- rock-salt NaH, neutral H-site vacancy, 32-atom cell: PBEsol net spin moment of the cell 1 μB, largest spin moment on one atom 0.016 μB
- Al₅GaN₆ (space group P31m), Cd atom occupying an Al lattice site (site 2 of 2), 20% Cd: RPBE (remark: doubtful) net spin moment of the cell 0.987 μB
- θ-Al₂O₃, neutral Al-site vacancy (6-fold site), 30-atom cell: PBEsol net spin moment of the cell 3 μB, largest spin moment on one atom 0.429 μB
- HfZr2S6 (space group C2/m), Sb substituting for Zr, 16.7% Sb: LDA (remark: doubtful) net spin moment of the cell 0.002 μB, largest spin moment on one atom 0.000 μB